Calculated properties

## Hf₂Zr₂Al₃ (P6/mmm), tantalum atom occupying a zirconium lattice site, 1 in 12
HSE results
remark: doubtful: it includes the strain energy of another functional's geometry
substitution energy: 0.7 eV

## SrAu2Sn2 (P21/m)
HSE results
remark: doubtful
density of states within about 0.2 eV of the Fermi level: 0.387 states/eV per atom

## CoNi₄Cu (P4/mmm), (101) facet, 4.8 Å film
GGA-PBEsol results
remark: doubtful
magnetic moment: 0.8 μB/atom

## HfZrTi2As2 (I4mm), neutral Ti-on-Zr antisite, 30-atom cell
GGA-PBEsol results
density of states within about 0.4 eV of the Fermi level: 0.593 states/eV per atom

## FeNiSe₄ (C2/m)
r2SCAN+rVV10 results
formation energy: -0.3 eV/atom

## Ca₂PbI₆ (P3̄1m)
rVV10 results
volume: 41 Å³/atom

## cadmium pyroniobate (Cd₂Nb₂O₇) (C2/m)
WC results
remark: doubtful: it includes the strain energy of another functional's geometry
formation energy: -2.1 eV/atom

## In₅Al₂As₆Sb (Cm), neutral arsenic-on-aluminum antisite defect (next to 4 As), 28-atom cell, from the pure elements
GGA-PBEsol results
remark: doubtful: it relaxed to a cell whose proportions differ from the given one's by over 8%
formation energy: 2.0 eV